Simulation summary

Si₅C₃ [I-42m], antimony at the silicon position (SbSi) (4-fold site), 4% Sb substitution by WC → calculated gap between the highest occupied and lowest unoccupied levels 0.000 eV
PtLaBN [P4/nmm] by r²SCAN → near-Fermi-level density of states (DOS, window half-width ≈ 0.4 eV) 0.287 states/eV per atom
Al2SiSe [I-42d] by HSE03 → effective mass of electrons 0.35 mₑ
ZnRuZr₂ [P4/mmm] by TASK → near-Fermi-level density of states (DOS, window half-width ≈ 0.2 eV) 0.377 states/eV per atom
Rb3CrH6 [Fm-3m], (110) surface, 6.2 Å film by GGA-PBEsol → E_vac − E_VBM 2.94 eV
Pt₇Sc₃Si₄ [P-1] by GGA-PBEsol → near-Fermi-level density of states (DOS, window half-width ≈ 0.4 eV) 0.462 states/eV per atom
Os₇Yb₄Ge₆ [Im-3m], lanthanum at the ytterbium position (LaYb), 1 out of 8 by GGA-PBEsol → near-Fermi-level density of states (DOS, window half-width ≈ 0.4 eV) 1.832 states/eV per atom
Ti₂NbHfO₈ [Pmm2], neutral titanium monovacancy (VTi) (site 2 of 2), 24 atoms per supercell, pure elements as reference by SCAN (remark: doubtful: it includes the strain energy of another functional's geometry) → ΔE_f 10.09 eV
RbHS [R3m], cesium at the rubidium position (CsRb), 1 out of 12 by r²SCAN+D3(BJ)+SOC (remark: doubtful: it includes the strain energy of another functional's geometry) → substitution energy 0.02 eV
AlCr(110) surface [P4/nmm], film 12.6 angstroms in thickness by HSEsol → calculated band-gap energy 0.00 eV
Ga₂PtIrBa [P4/nmm], neutral gallium antisite on the iridium site (GaIr), 30-atom supercell by DFT-LDA → near-Fermi-level density of states (DOS, window half-width ≈ 0.4 eV) 0.500 states/eV per atom
Y₃Ca [P-6m2], zirconium at the yttrium position (ZrY) (next to 12 Y), 1 out of 27 by HSE → substitution energy 0.29 eV
Ag₄Mg₂Sr(100) surface [I4/mmm], film 10.7 angstroms in thickness by GGA-PBEsol (remark: doubtful) → near-Fermi-level density of states (DOS, window half-width ≈ 0.2 eV) 0.446 states/eV per atom
AlPtCaSr [R3m], gold at the platinum position (AuPt), 25% Au substitution by HSE → near-Fermi-level density of states (DOS, window half-width ≈ 0.4 eV) 0.661 states/eV per atom
InCdCsP₂(100) surface [C2/m], film 13.7 angstroms in thickness by r²SCAN+SOC → specific surface energy 0.28 J/m2
Mo₅Nb₄Ti(101) surface [P4/mmm], film 12.5 angstroms in thickness by GGA-PBEsol → near-Fermi-level density of states (DOS, window half-width ≈ 0.2 eV) 0.884 states/eV per atom
PdCrO4 [I41md] by r²SCAN+rVV10 → near-Fermi-level density of states (DOS, window half-width ≈ 0.4 eV) 0.262 states/eV per atom, near-E_F spin polarization 94.06 %, largest on-site spin moment 1.886 μ_B
PtCo₂Fe(110) surface [P4mm], film 5.6 angstroms in thickness by r²SCAN → vacuum work function 4.84 eV
Pb₂InLa₆ [P-62m] by MS-B86bl → near-Fermi-level density of states (DOS, window half-width ≈ 0.4 eV) 1.340 states/eV per atom
Ca4RhPd3 [P4/mmm], neutral Rh vacancy, 32-atom cell by rev-vdW-DF2 → near-Fermi-level density of states (DOS, window half-width ≈ 0.4 eV) 0.393 states/eV per atom
L12 Ir₃Ta [Pm-3m], scandium at the tantalum position (ScTa), 1 out of 8 by DFT-LDA → near-Fermi-level density of states (DOS, window half-width ≈ 0.4 eV) 0.494 states/eV per atom
TaP [I4₁md], hafnium at the tantalum position (HfTa), 1 out of 18 by r²SCAN → a-axis length 3.329 Å, unit-cell parameter c 11.44 Å, average bond length at the dopant site (6 nearest neighbors) 2.570 Å, per-atom volume change ΔV/V_0 0.624 %
BaAuAl6 [P4/mmm], Sn substituting for Al (5-fold site), 1 in 24 by DFT-LDA (remark: doubtful: it includes the strain energy of another functional's geometry) → substitution energy -0.22 eV
In₂CuSe₃Cl(010) surface [Cm], film 10.2 angstroms in thickness by GGA-PBEsol → E_vac − E_VBM 5.36 eV